Formula, Space group, Case, lab value, Method, Result
ruthenium niobium oxide RuNb3O8, Immm, -, -, MACE-MPA-0 (machine-learned potential), polycrystalline shear modulus in the Voigt-Reuss-Hill approximation 72.59 GPa; isotropic Young's modulus in the Voigt–Reuss–Hill (VRH) scheme 196.4 GPa; Poisson's ratio (Voigt–Reuss–Hill average) 0.353; longitudinal wave velocity of the polycrystalline aggregate 7.360 km/s; S-wave velocity of the polycrystalline material 3.508 km/s; θ_D from the mean sound velocity 514.4 K
TiIr2Al intermetallic, P4/mmm, same cell size and shape as TiCo2Al, -, MACE-MPA-0 (machine-learned potential), polycrystalline shear modulus in the Voigt-Reuss-Hill approximation 151.8 GPa; isotropic Young's modulus in the Voigt–Reuss–Hill (VRH) scheme 406.3 GPa; elastic constant C11 674.7 GPa; elastic constant C12 299.4 GPa; elastic constant C13 356.4 GPa; elastic constant C33 452.7 GPa
potassium strontium bromide KSrBr3, P4/mbm, same cell size and shape as KSrCl3, -, DFT (PBE), polycrystalline shear modulus in the Voigt-Reuss-Hill approximation 7.77 GPa; isotropic Young's modulus in the Voigt–Reuss–Hill (VRH) scheme 21.70 GPa; elastic constant C11 40.70 GPa; elastic constant C12 38.24 GPa; elastic constant C13 16.22 GPa
AsIn2P, P3m1, -, -, PET-OMat-S+D3(BJ) (machine-learned potential), polycrystalline shear modulus in the Voigt-Reuss-Hill approximation 27.37 GPa; isotropic Young's modulus in the Voigt–Reuss–Hill (VRH) scheme 70.91 GPa; elastic constant C11 96.47 GPa; elastic constant C12 44.17 GPa; elastic constant C13 30.63 GPa; elastic constant C33 116.7 GPa
yttrium scandium indium nitride Y2Sc3InN6, P3m1, -, -, SevenNet-l3i5 (machine-learned potential), polycrystalline shear modulus in the Voigt-Reuss-Hill approximation 104.6 GPa; isotropic Young's modulus in the Voigt–Reuss–Hill (VRH) scheme 262.4 GPa; elastic constant C11 326.7 GPa; elastic constant C12 111.3 GPa; elastic constant C13 98.72 GPa; elastic constant C33 329.0 GPa
scandium tantalum oxide ScTaO4, Cmmm, -, -, SevenNet-0 (machine-learned potential), polycrystalline shear modulus in the Voigt-Reuss-Hill approximation 81.04 GPa; isotropic Young's modulus in the Voigt–Reuss–Hill (VRH) scheme 211.1 GPa; Poisson's ratio (Voigt–Reuss–Hill average) 0.303; longitudinal wave velocity of the polycrystalline aggregate 6.611 km/s; S-wave velocity of the polycrystalline material 3.517 km/s; θ_D from the mean sound velocity 507.6 K
Cd3Hg2S2Te3, Cm, -, -, Stillinger-Weber (force field), polycrystalline shear modulus in the Voigt-Reuss-Hill approximation 21.73 GPa; isotropic Young's modulus in the Voigt–Reuss–Hill (VRH) scheme 56.89 GPa
hafnium titanium niobium nitride HfTi4Nb2N7, R3m, -, -, MACE-MPA-0 (machine-learned potential), polycrystalline shear modulus in the Voigt-Reuss-Hill approximation 134.8 GPa; isotropic Young's modulus in the Voigt–Reuss–Hill (VRH) scheme 346.8 GPa; elastic constant C11 446.4 GPa; elastic constant C12 160.5 GPa; elastic constant C13 206.7 GPa; elastic constant C33 393.8 GPa
Al2AsP, Cm, -, -, GFN1-xTB (tight binding), polycrystalline shear modulus in the Voigt-Reuss-Hill approximation 33.61 GPa; isotropic Young's modulus in the Voigt–Reuss–Hill (VRH) scheme 86.69 GPa
niobium chromium nitride NbCrN2, P3m1, -, -, PET-OMat-S (machine-learned potential), polycrystalline shear modulus in the Voigt-Reuss-Hill approximation 38.51 GPa; isotropic Young's modulus in the Voigt–Reuss–Hill (VRH) scheme 108.4 GPa; elastic constant C11 244.4 GPa; elastic constant C12 166.9 GPa; elastic constant C13 160.9 GPa; elastic constant C33 307.3 GPa
In4SSe3, P3m1, -, -, PET-MAD-S 1.6+D3(BJ) (machine-learned potential), polycrystalline shear modulus in the Voigt-Reuss-Hill approximation 15.99 GPa; isotropic Young's modulus in the Voigt–Reuss–Hill (VRH) scheme 40.83 GPa; elastic constant C11 72.18 GPa; elastic constant C12 26.25 GPa; elastic constant C13 13.35 GPa; elastic constant C33 39.98 GPa
magnesium oxide MgO, Fm-3m, -, "shear modulus 128 GPa (recommended reference value G0, fully dense), Young's modulus 303.4 GPa (ceramic), C11 297.08 GPa (single crystal, 298 K), C12 95.1 GPa (293 K), C44 155 GPa, Poisson's ratio 0.185 (rock salt, 300 K, Hill average of single-crystal constants, ultrasonic pulse)", PET-OMat-S (machine-learned potential), polycrystalline shear modulus in the Voigt-Reuss-Hill approximation 116.6 GPa; isotropic Young's modulus in the Voigt–Reuss–Hill (VRH) scheme 278.7 GPa; elastic constant C11 271.6 GPa; elastic constant C12 93.17 GPa; elastic constant C44 139.4 GPa; Poisson's ratio (Voigt–Reuss–Hill average) 0.196
AsGaInP, Pmm2, -, -, DFT-LDA, polycrystalline shear modulus in the Voigt-Reuss-Hill approximation 38.63 GPa; isotropic Young's modulus in the Voigt–Reuss–Hill (VRH) scheme 98.29 GPa; Poisson's ratio (Voigt–Reuss–Hill average) 0.272; H_V (empirical estimate) 5.833 GPa; longitudinal wave velocity of the polycrystalline aggregate 4.903 km/s; S-wave velocity of the polycrystalline material 2.743 km/s
W2Si3C5, I-4m2, -, -, PET-OMAD-S (machine-learned potential), polycrystalline shear modulus in the Voigt-Reuss-Hill approximation 51.90 GPa; isotropic Young's modulus in the Voigt–Reuss–Hill (VRH) scheme 144.8 GPa; elastic constant C11 368.5 GPa; elastic constant C12 104.5 GPa; elastic constant C13 189.2 GPa; elastic constant C33 371.1 GPa
vanadium cobalt silicide VCoSi, F-43m, -, -, PET-OMat-S+D3(BJ) (machine-learned potential), polycrystalline shear modulus in the Voigt-Reuss-Hill approximation 97.77 GPa; isotropic Young's modulus in the Voigt–Reuss–Hill (VRH) scheme 250.8 GPa; elastic constant C11 321.2 GPa; elastic constant C12 127.9 GPa; elastic constant C44 98.53 GPa
B1 PbTe, -, -, "shear modulus 22 GPa (cubic, polycrystal, 293 K, isotropic average from single-crystal data), Young's modulus 54.1 GPa (300 K, from measured sound speeds, ultrasonic pulse-echo), Poisson's ratio 0.28 (rock salt, ultrasonic sound velocity), longitudinal speed of sound 2910 m/s (rock-salt, ultrasonic), transverse speed of sound 1610 m/s (rock-salt, ultrasonic), Debye temperature 125 K (cubic, single crystal)", PET-OMAD-S (machine-learned potential), polycrystalline shear modulus in the Voigt-Reuss-Hill approximation 19.85 GPa; isotropic Young's modulus in the Voigt–Reuss–Hill (VRH) scheme 50.99 GPa; Poisson's ratio (Voigt–Reuss–Hill average) 0.284; longitudinal wave velocity of the polycrystalline aggregate 2.813 km/s; S-wave velocity of the polycrystalline material 1.544 km/s; θ_D from the mean sound velocity 159.2 K
YScN2, Imma, -, -, PET-OMat-S (machine-learned potential), polycrystalline shear modulus in the Voigt-Reuss-Hill approximation 129.2 GPa; isotropic Young's modulus in the Voigt–Reuss–Hill (VRH) scheme 309.3 GPa; maximum zone-centre vibrational frequency of the computational cell 632.8 cm⁻¹; relative energy vs. P4/mmm ordering -15.30 meV per atom; Poisson's ratio (Voigt–Reuss–Hill average) 0.197; longitudinal wave velocity of the polycrystalline aggregate 8.192 km/s
MoAl5, P6322, -, -, EAM (force field), polycrystalline shear modulus in the Voigt-Reuss-Hill approximation 18.85 GPa; isotropic Young's modulus in the Voigt–Reuss–Hill (VRH) scheme 51.63 GPa; elastic constant C11 98.67 GPa; elastic constant C12 56.36 GPa; elastic constant C13 45.11 GPa; elastic constant C33 103.1 GPa
wurtzite InP, P63mc, -, "InP (F-43m): shear modulus 33 GPa, Young's modulus 89 GPa", GFN1-xTB (tight binding), polycrystalline shear modulus in the Voigt-Reuss-Hill approximation 25.52 GPa; isotropic Young's modulus in the Voigt–Reuss–Hill (VRH) scheme 68.03 GPa; elastic constant C11 103.5 GPa; elastic constant C12 52.02 GPa; elastic constant C13 43.26 GPa; elastic constant C33 126.8 GPa
Fe3Co2Pd2, R3m, -, -, EAM (force field), polycrystalline shear modulus in the Voigt-Reuss-Hill approximation 49.74 GPa; isotropic Young's modulus in the Voigt–Reuss–Hill (VRH) scheme 135.2 GPa; elastic constant C11 255.7 GPa; elastic constant C12 125.6 GPa; elastic constant C13 102.1 GPa; elastic constant C33 273.0 GPa
Mg2GeSiO6, R3, -, -, rigid-ion Morse (force field), polycrystalline shear modulus in the Voigt-Reuss-Hill approximation 88.35 GPa; isotropic Young's modulus in the Voigt–Reuss–Hill (VRH) scheme 230.1 GPa; elastic constant C11 382.3 GPa; elastic constant C12 158.6 GPa; elastic constant C13 88.73 GPa; elastic constant C33 327.3 GPa
magnesium iodide MgI2, P63/mmc, -, -, PET-OMat-S (machine-learned potential), polycrystalline shear modulus in the Voigt-Reuss-Hill approximation 7.11 GPa; isotropic Young's modulus in the Voigt–Reuss–Hill (VRH) scheme 19.17 GPa
C3GeSi2, P63mc, -, -, r2SCAN meta-GGA, polycrystalline shear modulus in the Voigt-Reuss-Hill approximation 187.8 GPa; isotropic Young's modulus in the Voigt–Reuss–Hill (VRH) scheme 436.5 GPa; elastic constant C11 487.6 GPa; elastic constant C12 106.3 GPa; elastic constant C13 50.07 GPa
HfGeO4, P-421m, -, -, MACE-MPA-0 (machine-learned potential), polycrystalline shear modulus in the Voigt-Reuss-Hill approximation 99.79 GPa; isotropic Young's modulus in the Voigt–Reuss–Hill (VRH) scheme 254.2 GPa; elastic constant C11 239.8 GPa; elastic constant C12 153.1 GPa; elastic constant C13 129.7 GPa; elastic constant C33 408.2 GPa